Calculated properties

a-SiO₂ slab with 4.1 surface OH per nm², RuO4 adsorbed on a full inhibitor layer of trimethoxy(propyl)silane (bound by Si(nPr)(OMe)3 + H* → SiC5H13O2* + CH4O; 2.8 per nm²), less one molecule per cell,, supercell area of 1.45 nm² by rev-vdW-DF2//r²SCAN+rVV10 (remark: not checked against measurements; one patch of a glass that a learned potential made; the slab has a lower form) → molecular adsorption energy (negative if bound) -0.55 eV